{"formula": "BaMnSnF6", "sg": "P3", "xc": "r2SCAN+U and HSE06", "high-frequency relative permittivity": 2.68, "phonon contribution to the static permittivity": 19.4, "refraction index": 1.64, "n_max − n_min": 0.061, "electronic zero-frequency reflectivity R(0)": 0.058, "electronic polarizability [Å³ per formula unit]": 12.0}
{"formula": "Zn2CdS3", "sg": "Cc", "xc": "HSE06", "high-frequency relative permittivity": 5.18, "refraction index": 2.28, "n_max − n_min": 0.013, "electronic zero-frequency reflectivity R(0)": 0.152, "electronic polarizability [Å³ per formula unit]": 17.8}
{"formula": "Zn3V2O18P4", "sg": "Fmm2", "xc": "HSE06", "high-frequency relative permittivity": 3.05, "refraction index": 1.75, "n_max − n_min": 0.184, "electronic zero-frequency reflectivity R(0)": 0.074, "electronic polarizability [Å³ per formula unit]": 33.7}
{"formula": "FeAlF6", "sg": "R-3", "xc": "HSE06", "high-frequency relative permittivity": 2.20, "refraction index": 1.48, "n_max − n_min": 0.009, "electronic zero-frequency reflectivity R(0)": 0.038, "electronic polarizability [Å³ per formula unit]": 6.36}